Relaxed structures from a DFT study of the reaction SiH4* + Cl* → SiH3* + HCl* on Mo(321) precovered with 7.2 Cl per nm²

They can include metastable forms and reference structures, such as a clean host or a free molecule. Learned potentials proposed many of the starting structures, and made any amorphous part.

A slab (Cl8Mo66), relaxed in rev-vdW-DF2 with the first 30 atoms held:
74
Lattice="9.9571 0 0 -1.9914 11.1768 0 0 0 25" pbc="T T F"
Mo 0 0 6
Mo 7.966 1.863 6
Mo 5.974 3.726 6
Mo 3.983 5.588 6
Mo 1.991 7.451 6
Mo 0 9.314 6
Mo 2.987 0.532 6.841
Mo 0.996 2.395 6.841
Mo 8.961 4.258 6.841
Mo 6.97 6.121 6.841
Mo 4.978 7.983 6.841
Mo 2.987 9.846 6.841
Mo 5.974 1.065 7.683
Mo 3.983 2.927 7.683
Mo 1.991 4.79 7.683
Mo 0 6.653 7.683
Mo 7.966 8.516 7.683
Mo 5.974 10.379 7.683
Mo 8.961 1.597 8.525
Mo 6.97 3.46 8.525
Mo 4.978 5.322 8.525
Mo 2.987 7.185 8.525
Mo 0.996 9.048 8.525
Mo -0.996 10.911 8.525
Mo 3.983 0.266 9.366
Mo 1.991 2.129 9.366
Mo 0 3.992 9.366
Mo 7.966 5.854 9.366
Mo 5.974 7.717 9.366
Mo 3.983 9.58 9.366
Mo 6.985 0.816 10.185
Mo 4.991 2.67 10.211
Mo 3.004 4.528 10.237
Mo 1.014 6.387 10.231
Mo -0.975 8.242 10.204
Mo 7.001 10.122 10.19
Mo 0.038 1.332 11.017
Mo 8.017 3.189 11.057
Mo 6.018 5.039 11.077
Mo 4.015 6.883 11.076
Mo 2.011 8.755 11.092
Mo 0.051 10.602 11.091
Mo 4.975 9.309 11.816
Mo 5.009 0.004 11.879
Mo 3.018 1.831 11.895
Mo 1.049 3.733 11.897
Mo -0.978 5.597 11.921
Mo 7.008 7.475 11.884
Mo 8.005 0.458 12.691
Mo 6.083 2.359 12.732
Mo 7.945 9.824 12.692
Mo 4.049 4.15 12.804
Mo 2.009 6.021 12.847
Mo 0.009 7.903 12.791
Mo 0.965 1.114 13.467
Mo 8.992 2.917 13.484
Mo 6.97 4.932 13.492
Mo 5.015 6.654 13.457
Mo 3.066 8.665 13.475
Mo 0.937 10.321 13.642
Mo 4.006 1.452 14.2
Mo 5.967 9.14 14.247
Mo 3.986 10.914 14.226
Mo 1.886 3.418 14.333
Mo -0.072 5.156 14.449
Mo 7.877 7.299 14.379
Cl 7.095 2.958 15.069
Cl 3.098 6.83 15.099
Cl 0.166 8.468 15.252
Cl 4.082 3.647 15.441
Cl 2.121 0.533 15.694
Cl 8.372 5.805 16.284
Cl 6.871 8.652 16.368
Cl 1.068 4.23 16.456
